DFT results

| compound | system | method | remark | result |
|---|---|---|---|---|
| formerly bare AlN(10-10) after exchanging 2.2 N per nm² for F at 3 F per N | periodic surface cell, 0.93 nm² in area | r²SCAN+rVV10 | from a provisional projection | mean ICOHP in the starting surface of the aluminum–nitrogen back bonds that remain intact, surface Al subsequently bonded to 1 added F -5.81 eV; post-modification mean ICOHP of surviving back bonds to N at surface Al bonded to 1 added F -5.59 eV |
| initially bare β-Si3N4(10-10), after adsorbing 1.5 HF per nm² | 1.32 nm² cell | r²SCAN+rVV10 | a rebuilt layer, which a real surface needn't reach; from a provisional projection | mean ICOHP in the starting surface of the silicon–nitrogen back bonds that remain intact, surface Si subsequently bonded to 1 added F -9.75 eV; post-modification mean ICOHP of surviving back bonds to N at surface Si bonded to 1 added F -8.33 eV |
| TiN(100) slab, initially bare, with O surface coverage of 5.6 atoms per square nanometre | periodic surface cell, 0.71 nm² in area | r²SCAN+rVV10 | a rebuilt layer, which a real surface needn't reach; from a provisional projection | mean ICOHP in the starting surface of the titanium–nitrogen back bonds that remain intact, surface Ti subsequently bonded to 2 added O -3.39 eV; post-modification mean ICOHP of surviving back bonds to N at surface Ti bonded to 2 added O -5.30 eV |
| F-adsorbed cubic TaN(100) (θ = 1.3 F/nm², initially adsorbate-free surface) | periodic surface cell, 0.77 nm² in area | r²SCAN+rVV10 | from a provisional projection; the starting surface has a lower form | mean ICOHP in the starting surface of the tantalum–nitrogen back bonds that remain intact, surface Ta subsequently bonded to 1 added F -4.08 eV; post-modification mean ICOHP of surviving back bonds to N at surface Ta bonded to 1 added F -3.68 eV |